First-principles data

We ran PET-OMat-S (machine-learned potential) on ScNbC2 (R-3m) and found that its bulk modulus B0 is 220 GPa.

We ran GGA-PBEsol on a nanosheet of MoReTe4 and found that its average nearest-neighbor distance is 2.685 angstrom, its separation of the outermost nuclei along the surface normal is 4.039 angstrom, its lattice parameter a is 3.363 angstrom, its b lattice parameter is 6.178 angstrom and its average of the 3 shortest interatomic distances from the Te site is 2.727 angstrom.

We ran LAK on Co4C2AsCl (P-6m2) and found that its density of states N(E) averaged over approximately EF ± 0.2 eV is 0.372 states/eV per atom.

When Ba2ZrTiO6 (Pmm2) (-0.8% uniaxial strain along [100]) is calculated with PET-OMat-S (machine-learned potential), the energy relative to the unstrained structure is 0.702 meV/atom and the uniaxial stress (+ tensile, − compressive) is -1.914 GPa.